Calculated properties

| compound | space group | case | theory | remark | result |
|---|---|---|---|---|---|
| gaseous Ti(SiMe3)Cl3 | - | name: trichloro(trimethylsilyl)titanium | ωB97X-D3(BJ) | - | Ti Hirshfeld charge 0.33 e; Hirshfeld charge on the trimethylsilyl ligand 0.11 e; Hirshfeld charge per Cl atom -0.14 e |
| cerium-doped tetragonal-phase Hf₀.₂₅Zr₀.₇₅O₂ (P42/nmc), doping level 6.25% of cation sites | - | stress-free, one quasi-random Zr23Hf7Ce2O64 cell | DFT-PBEsol | not checked against measurements | tr(ε_∞)/3 5.66 |
| Cl_i in a-In-Ga-Zn-O (In:Ga:Zn = 1:4:1) | - | at a site where it rests at charge -1 as a chloride ion, with Cl bonded to Ga at 2.37 Å, Ga at 2.40 Å, In at 2.93 Å, Fermi level at the conduction band minimum, against ½Cl2 | HISS | a learned potential made the glass; not checked against measurements; one site in one model; includes a lasting rearrangement of the glass | energy required to form the defect in charge state -1 -0.67 eV |
| reaction SiH₄* + I* → SiH₃* + HI* on Si-terminated Mo₃Si(110) | - | - | harmonic transition-state theory on optB88-vdW//rev-vdW-DF2 | the same calculation in rev-vdW-DF2 missed its lab check on barriers | log10 of the forward rate constant in s⁻¹ at 200 °C, per site at unit coverages -2.5; log10 of the forward rate constant in s⁻¹ at 300 °C, per site at unit coverages 0.4; log10 of the forward rate constant in s⁻¹ at 400 °C, per site at unit coverages 2.5; common logarithm of the rate constant of the back reaction in s⁻¹ per site, at 300 °C and unit coverages 9.6 |
| gaseous BCpMe2 | - | - | PBE0-D3(BJ) | - | molecular dipole moment 0.42 D; HOMO eigenvalue -6.46 eV; calculated E_gap (HOMO-LUMO) 5.52 eV; ZPVE 422.1 kJ mol⁻¹; standard molar entropy S°_m(298 K) 382 J/(mol K); harmonic vibrational frequency of the most intense IR band 1126 1/cm |
| amorphous InGaZnO4 with 6.9 OH per nm² | - | reaction [C4H9S]* + MoO2Cl2 → Cl* + [C4H9S]MoO2Cl at a full inhibitor layer of butanethiol (bound by BuSH + OH* → C4H9S* + H2O; 5.2 per nm²), 1.16 nm² cell, gas at 10 Pa | transition-state theory on rev-vdW-DF2//r2SCAN+rVV10 | not checked against measurements; from a constrained structure, not a true saddle; one patch of a glass that a learned potential made; the slab has a lower form; the top may be a constrained point on the way into the layer; with estimated vibrations | log₁₀ of the net reaction rate per surface site (s⁻¹) at 250 °C, side reactions ignored -2.8; log₁₀ of the net reaction rate per surface site (s⁻¹) at 400 °C, side reactions ignored -2.3; log₁₀ of the net reaction rate per surface site (s⁻¹) at 550 °C, side reactions ignored -1.9 |
| cyclo-CH₂CH₂CH₂CHCH adsorption structure on NiSi(111) with Ni/Si surface termination | - | - | detailed balance with unit sticking on rev-vdW-DF2 | this method missed its lab check on binding energies | base-10 logarithm of the desorption rate constant in s⁻¹ at 200 °C 0.5; base-10 logarithm of the desorption rate constant in s⁻¹ at 300 °C 3.6; base-10 logarithm of the desorption rate constant in s⁻¹ at 400 °C 5.7 |
| Ge | Fd-3m | recoiling Ge atom, bonded to 4 Ge, 144-atom cell at 0 K, kicked along [0.69 1 -0.38], 54° from pointing at a bonded neighbour, on a line that passes 1.3 Å from the Ge atom 4.5 Å ahead | r2SCAN molecular dynamics | not checked against measurements; may depend on the cell's size, as an interstitial ended nearer an image of its vacancy | total formation energy of the relaxed defects left by a recoil of 27.1 eV 6.22 eV |
| am-SiO₂ with a surface OH concentration of 4.1 per nm² | - | surface O atom (bonded to H and Si, and to In of the adsorbate; donating an H bond to O; 1.3 Å below the adsorbate-free surface's top heavy atom) beside intact adsorbed InMe3, coverage 0.69 per nm² | r2SCAN ΔSCF on r2SCAN+rVV10 geometries | its lab check passed, but had no case like this; one small patch, and a learned potential made the glass; the surface is metastable, as it has a lower form | O 1s BE (vs. E_vac of the adsorbate-free surface, one-point calibration to experiment) 538.80 eV; ΔE_B(O 1s) relative to the substrate line 0.60 eV; initial-state contribution to the O 1s core-level shift relative to the substrate peak 0.48 eV; final-state (screening) contribution to the O 1s binding energy shift from the substrate line 0.12 eV |
| ruthenium silicide RuSi | Pm3̄m, no. 221 | unsupported nanowire of diameter 0.43 nm with its axis along [111], made, 6 atoms per repeat, as Ru3Si3, 300 K, current along the wire | PBEsol on rescaled r2SCAN geometries | not checked against measurements | ballistic conductance G_b with E_F shifted by -0.2 eV 1.56 G₀; ballistic conductance G_b with E_F shifted by -0.1 eV 1.62 G₀; ballistic conductance G_b with E_F shifted by +0.1 eV 2.92 G₀; ballistic conductance G_b with E_F shifted by +0.2 eV 2.61 G₀ |
| O₃(ads) → O₂(ads) + O(ads) on Rh(111) at an O precoverage of 9.9 nm⁻² | - | 1.01 nm² cell | harmonic transition-state theory on optB88-vdW//rev-vdW-DF2 | the same calculation in rev-vdW-DF2 missed its lab check on clean surfaces' barriers; the layer rearranges into a higher form than its reference, and a lower one may exist; it may split as it lands; the saddle has no imaginary mode on a rigid slab; the search may have missed a lower arrangement of the layer | log10 k_f(200 °C) in s⁻¹ 10.9; log10 k_f(300 °C) in s⁻¹ 11.2; log10 k_f(400 °C) in s⁻¹ 11.4 |
| gas-phase dissociative electron attachment e⁻ + SH(NEt2) → SH⁻ + NEt2 | - | - | PBE0-D3(BJ)//ωB97X-D3(BJ) | not checked against measurements | reaction threshold energy from thermochemistry at 0 K 0.22 eV |
| a-Ga-Zn-O (cation ratio Ga:Zn = 1:2) | - | Zn atom (bonded to 4 O; 3.66 Å from the defect) at interstitial H (charge +1; as a hydroxyl; nearest metals Zn at 2.5 Å, Zn at 2.7 Å, Zn at 2.8 Å, Ga at 2.8 Å and Ga at 3.1 Å) | DFT-r2SCAN | such values missed their lab check; a learned potential made the glass; includes a lasting rearrangement of the glass | ⁶⁷Zn C_Q -17.5 MHz; η_Q 0.33 |
| alpha-MoTe₂ | - | Al dopant on a Mo site | DFT-HSE06 | not checked against measurements | no-phonon line energy for electron trapping by the defect in charge state 0 0.79 eV; Franck-Condon shift d_FC for capture of an electron by a center of charge 0 0.16 eV; average phonon energy ⟨ħω⟩ for electron trapping at a defect of charge 0 8 meV; HR factor S, lower limit (e⁻ capture, charge state 0) 19.8; classical electron capture barrier ΔE_b (initial charge 0) 0.61 eV; luminescence peak if a centre of charge 0 captures an electron radiatively 0.63 eV |
| reaction Co(tmeda)* → Co* + tmeda* on Si-terminated CoSi2(111) precovered with 16.1 Si per nm² | - | 1.12 nm² cell, tmeda: tetramethylethylenediamine | r2SCAN+rVV10//rev-vdW-DF2 | the same calculation in rev-vdW-DF2 missed its lab check on clean surfaces' barriers | reaction barrier measured from the adsorbed reactant 1.40 eV; transition-state energy relative to the separately adsorbed products 0.76 eV; transition-state energy relative to that on the clean surface, both referenced to the gas phase 1.59 eV |
| Pca2₁ HfO₂ with 12.5% Dy on cation sites, compensated by vacancies on 3.12% of O sites | - | stress-free, one quasi-random Hf28Dy4O62 cell, single domain, axis 1 the long one and 3 along the polarization as counted from fluorite | DFT-r2SCAN | not checked against measurements | piezoelectric stress constant e33 -0.71 C/m²; piezoelectric stress constant e31 -0.64 C/m²; piezoelectric stress constant e32 -1.06 C/m²; piezoelectric stress constant e15 0.08 C/m²; piezoelectric stress constant e24 0.63 C/m² |